CsAuF₃ (I4/mmm, no. 139) / r2SCAN+rVV10 / V/N: 19.7 Å³/atom
EuPd₂As₂ (I4/mmm, no. 139) / r2SCAN / shear modulus G: 34 GPa / tensile modulus: 91 GPa
YF3 (Pm-3m) / r2SCAN+rVV10 / formation energy from the elements: -4.38 eV/atom; vs measured: YF3 (Pnma): formation enthalpy = -1718.8 kJ/mol (298 K)
RbPaS₃ (P6₃/mmc, no. 194) / HSE06 / calculated smallest valence-to-conduction band separation at the same k-point: 2.02 eV
Eu2TeBr2 (P-3m1) / r2SCAN+rVV10 / calculated band-gap energy: 0.44 eV
AgFeF₄ (Cmcm, no. 63) / r2SCAN with spin-orbit coupling in second variation / μ_orb of the most magnetic atom (r2SCAN): 0.012 μB
MoAlSi (Fdd2, no. 43) / r2SCAN / V/N: 14.2 Å³/atom
K₃AgSnS₄ (P2₁, no. 4) / r2SCAN / calculated smallest valence-to-conduction band separation at the same k-point: 2.28 eV
Mn₂RuRh₃Ge₂ (P4/nmm, no. 129) / r2SCAN / mass per unit volume: 10.12 g cm⁻³ / cohesive energy of the solid: 5.13 eV/atom / density of states at the Fermi level: 0.297 per eV per atom
LuHfO₃F (P2₁, no. 4) / HSE06 / V/N: 12.3 Å³/atom
Fe₂VO₅F (Pmn2₁, no. 31) / r2SCAN+U / calculated band-gap energy: 1.89 eV
KLi2Be3P3 (C2/m) / r2SCAN / magnetic moment per atom: 0.00 μ_B/atom
Sc₄In₂TeO₁₂ (P1, no. 1) / r2SCAN / calculated band-gap energy: 3.65 eV
Rb₃Hg₄F₁₂ (Im3̄m, no. 229) / r2SCAN / formation energy from the elements: -2.00 eV/atom
bismuth oxysulfide (Pnma, no. 62) / r2SCAN with spin-orbit coupling / bandgap computed using r2SCAN with SOC: 0.93 eV
TaNiIr (Imm2, no. 44) / r2SCAN / magnetic moment per atom: 0.00 μ_B/atom